LAK on r2SCAN geometries predicts that an O atom (bonded to 4 In; 3.77 Å from the defect) at interstitial H (charge +1; as a hydroxyl; nearest metals Ga at 2.4 Å, In at 2.8 Å, Ga at 2.8 Å, In at 3.0 Å and Ga at 3.1 Å) in amorphous In-Ga oxide (In:Ga = 1:2) (remark: such values missed their lab check; a learned potential made the glass) has a quadrupole coupling C_Q of ¹⁷O of 4.09 MHz.
TASK on r2SCAN+rVV10 geometries predicts that a shorted capacitor of polar (Pca21) Hf0.5Zr0.5O2 (001) between Ti-ended TiN(111) electrodes (8 cation planes thick, ordered alloy, rock-salt TiN strained to fit the film, abrupt single-domain model, polarization counted from cubic fluorite, with 1/2 O added and 1/2 H added for each outermost cation at its top interface, polarized away from the top interface) (remark: not checked against measurements; the film became distorted at an interface) has an out-of-plane electric field in the film (negative if it opposes the polarization) of -3.0 MV/cm.
RPBE//rev-vdW-DF2 gives the reaction Ti(N(CH3)2)4* + H* → Ti(N(CH3)2)3* + HN(CH3)2* on Si-terminated C54-TiSi2(111) precovered with 13.2 H per nm² (1.82 nm² cell) (remark: the surface itself rearranges; the layer rearranges into a lower form than its reference; the layer has a lower arrangement that the search missed; the search may have missed a lower arrangement of the layer; may include a further rebuilding of the surface) an activation barrier from the separately adsorbed reactants of 2.02 eV.
rev-vdW-DF2 predicts that SiHCl2 adsorbed on Si-terminated tetragonal MoSi2(112) precovered with 9.7 CO per nm² (1.24 nm² cell) (remark: the surface itself rearranges; the layer rearranges into a higher form than its reference, and a lower one may exist; an adsorbed state may be short-lived; the layer has a lower arrangement that the search missed; may include a further rebuilding of the surface) has a net Bader charge on the adsorbate of -0.02 e, a work function change on adsorption of -0.27 eV and a highest harmonic wavenumber of the adsorbate of 2173 cm-1.